Relaxed structures from a DFT study of ZrCl4 adsorbed on AlN(0001), with three F for every four top Al atoms

They can include metastable forms and reference structures, such as a clean host or a free molecule. Learned potentials proposed many of the starting structures, and made any amorphous part.

A slab (Al48Cl4F9H9N48Zr), relaxed in r2SCAN+rVV10 with the first 57 atoms held:
119
Lattice="10.7517 0 0 -5.3759 9.3113 0 0 0 32" pbc="T T F"
H 1.787 0.009 5
H -0.885 1.552 5
H 1.787 3.095 5
H 7.163 3.113 5
H 4.49 4.655 5
H 1.787 6.216 5
H 7.163 6.198 5
H -0.885 7.759 5
H 1.787 9.302 5
N 7.169 0.002 6.022
N 4.48 1.552 6.022
N 9.854 1.552 6.023
N 1.793 3.105 6.023
N 7.169 3.102 6.022
N -0.896 4.656 6.022
N 4.478 4.656 6.023
N -3.583 6.209 6.022
N 1.793 6.206 6.023
N -0.898 7.759 6.023
N 4.48 7.759 6.022
N -3.583 9.309 6.023
Al 3.621 0.064 6.586
Al 0.896 1.552 6.617
Al 6.199 1.552 6.586
Al 3.621 3.04 6.586
Al -1.755 3.167 6.586
Al 0.823 4.655 6.586
Al 6.272 4.656 6.617
Al -1.755 6.144 6.586
Al 3.621 6.271 6.586
Al 0.896 7.759 6.617
Al 6.199 7.759 6.586
Al 3.621 9.248 6.586
N 3.584 0 8.481
N 8.96 0 8.481
N 0.896 1.552 8.481
N 6.272 1.552 8.481
N -1.792 3.104 8.481
N 3.584 3.104 8.481
N 0.896 4.656 8.481
N 6.272 4.656 8.481
N -1.792 6.207 8.481
N 3.584 6.207 8.481
N -4.48 7.759 8.481
N 0.896 7.759 8.481
Al 1.792 0 9.069
Al 7.168 0 9.069
Al -0.896 1.552 9.069
Al 4.48 1.552 9.069
Al 1.792 3.104 9.069
Al 7.168 3.104 9.069
Al -0.896 4.656 9.069
Al 4.48 4.656 9.069
Al -3.584 6.207 9.069
Al 1.792 6.207 9.069
Al -0.896 7.759 9.069
Al 4.48 7.759 9.069
N 1.788 0 10.943
N 7.161 0.002 10.947
N 1.788 3.102 10.943
N 7.163 3.11 10.947
N 1.797 6.211 10.949
N 7.161 6.203 10.947
N -0.89 7.758 10.938
N 4.479 7.753 10.947
N -0.894 1.549 10.951
N 4.481 1.557 10.983
N -0.895 4.657 10.952
N 4.482 4.653 10.958
Al 8.953 3.105 11.544
Al -1.802 9.288 11.544
Al 0.902 1.55 11.565
Al 6.295 1.557 11.563
Al 3.564 3.124 11.561
Al 0.904 4.661 11.558
Al 6.272 4.659 11.594
Al -1.799 6.218 11.557
Al 3.588 6.208 11.592
Al 0.898 7.757 11.582
Al 6.267 7.756 11.579
Al 3.579 9.295 11.558
N 0.894 1.556 13.441
N 8.948 3.103 13.427
N 0.902 4.647 13.435
N -1.789 6.222 13.424
N -4.473 7.766 13.447
N 0.902 7.761 13.444
N -1.791 9.302 13.427
N 3.571 9.302 13.424
N 6.275 1.577 13.483
N 3.542 3.096 13.477
N 6.279 4.647 13.473
N 3.596 6.193 13.47
Al 4.466 1.542 13.782
Al 9.845 1.526 13.943
Al -0.897 4.68 13.934
Al 1.746 3.102 14.086
Al 7.184 3.128 14.097
Al 4.488 4.659 14.116
Al -3.577 6.226 14.092
Al 1.799 6.217 14.091
Al -0.88 7.753 14.094
Al 4.487 7.758 14.094
Al -3.587 9.3 14.09
Al 1.798 9.285 14.102
F 7.15 0.117 15.745
F 1.898 0.175 15.726
F -0.9 1.647 15.659
F 4.521 4.341 15.743
F -0.903 4.571 15.651
F 1.732 6.137 15.736
F -3.518 6.164 15.738
F -0.904 7.841 15.737
F 4.493 7.853 15.737
Cl 1.585 3.126 16.351
Cl 7.369 3.118 16.36
Zr -0.903 3.116 17.237
Cl 9.817 1.357 18.72
Cl -0.941 4.885 18.706

A slab (Al48Cl4F9H9N48Zr), relaxed in r2SCAN+rVV10 with the first 57 atoms held:
119
Lattice="10.7517 0 0 -5.3759 9.3113 0 0 0 32" pbc="T T F"
H 1.787 0.009 5
H -0.885 1.552 5
H 1.787 3.095 5
H 7.163 3.113 5
H 4.49 4.655 5
H 1.787 6.216 5
H 7.163 6.198 5
H -0.885 7.759 5
H 1.787 9.302 5
N 7.169 0.002 6.022
N 4.48 1.552 6.022
N 9.854 1.552 6.023
N 1.793 3.105 6.023
N 7.169 3.102 6.022
N -0.896 4.656 6.022
N 4.478 4.656 6.023
N -3.583 6.209 6.022
N 1.793 6.206 6.023
N -0.898 7.759 6.023
N 4.48 7.759 6.022
N -3.583 9.309 6.023
Al 3.621 0.064 6.586
Al 0.896 1.552 6.617
Al 6.199 1.552 6.586
Al 3.621 3.04 6.586
Al -1.755 3.167 6.586
Al 0.823 4.655 6.586
Al 6.272 4.656 6.617
Al -1.755 6.144 6.586
Al 3.621 6.271 6.586
Al 0.896 7.759 6.617
Al 6.199 7.759 6.586
Al 3.621 9.248 6.586
N 3.584 0 8.481
N 8.96 0 8.481
N 0.896 1.552 8.481
N 6.272 1.552 8.481
N -1.792 3.104 8.481
N 3.584 3.104 8.481
N 0.896 4.656 8.481
N 6.272 4.656 8.481
N -1.792 6.207 8.481
N 3.584 6.207 8.481
N -4.48 7.759 8.481
N 0.896 7.759 8.481
Al 1.792 0 9.069
Al 7.168 0 9.069
Al -0.896 1.552 9.069
Al 4.48 1.552 9.069
Al 1.792 3.104 9.069
Al 7.168 3.104 9.069
Al -0.896 4.656 9.069
Al 4.48 4.656 9.069
Al -3.584 6.207 9.069
Al 1.792 6.207 9.069
Al -0.896 7.759 9.069
Al 4.48 7.759 9.069
N 7.181 0.025 10.926
N -0.899 4.646 10.936
N 7.158 6.195 10.922
N -0.886 7.782 10.913
N -0.871 1.553 10.965
N 4.478 1.559 10.961
N 1.785 3.084 10.979
N 7.169 3.125 10.957
N 4.48 4.666 10.982
N 1.776 6.186 10.952
N 4.455 7.748 10.952
N -3.572 9.295 10.969
Al -1.792 6.222 11.475
Al 6.255 7.728 11.542
Al 0.908 7.78 11.483
Al 8.968 0.008 11.569
Al 0.912 1.518 11.628
Al 6.279 1.572 11.555
Al -1.789 3.102 11.581
Al 3.582 3.109 11.59
Al 0.869 4.631 11.586
Al 6.279 4.674 11.615
Al 3.554 6.208 11.602
Al -1.771 9.31 11.579
N -1.764 6.277 13.288
N 0.928 7.819 13.309
N 8.965 0.015 13.442
N 6.286 1.589 13.425
N 6.224 7.671 13.389
N -1.788 3.105 13.468
N 3.586 3.11 13.482
N 0.815 4.612 13.498
N 6.285 4.701 13.526
N 3.47 6.208 13.535
N -1.718 9.292 13.509
N 0.956 1.439 13.551
Al 7.175 0.022 13.993
Al 4.517 1.571 14.039
Al 1.61 6.235 13.985
Al -0.8 7.683 13.99
Al -3.525 9.102 14.029
Al -0.882 1.537 14.113
Al 1.782 3.069 14.116
Al 7.18 3.124 14.088
Al -1.036 4.732 14.057
Al 4.464 4.681 14.083
Al -3.444 6.246 14.138
Al 4.46 7.768 14.063
F 0.079 6.521 15.237
F -2.366 5.054 15.317
F -2.939 7.766 15.288
F 1.537 9.118 15.625
F 4.681 7.876 15.706
F 4.596 1.615 15.773
F -0.973 1.694 15.759
F 6.921 2.863 15.789
F 1.783 3.174 15.771
Cl 4.52 4.795 16.248
Zr 5.635 2.535 17.557
Cl 6.587 0.639 18.465
Cl 3.585 2.518 18.652
Cl 6.832 4.181 18.689
